First-principles data

Within r²SCAN on r²SCAN+rVV10 geometries, a surface Ge atom (bonded to 3 Ge, and to N of the adsorbate; 0.4 Å below the adsorbate-free surface's top heavy atom) beside intact adsorbed SiMe3(NHSiMe3) on unpassivated germanium (100) in the p(2×2) tilted-dimer structure (at a coverage of 0.78/nm²) is found to have a Bader charge of Ge (ground state) of 0.24 e and a Bader charge of Ge (with the core hole, counting its charge) of 0.03 e.